DFT results

Compound; Space group; System; Method; Largest ratio of power factor to scattering time at 300 K [×10¹⁰ W/(m K² s)]; Largest ratio of power factor to scattering time at 600 K [×10¹⁰ W/(m K² s)]; Largest ratio of power factor to scattering time at 900 K [×10¹⁰ W/(m K² s)]
orthorhombic Ta2SrN4; Cmcm, no. 63; electrons; HSE06+SOC; 3.3; 9.2; 17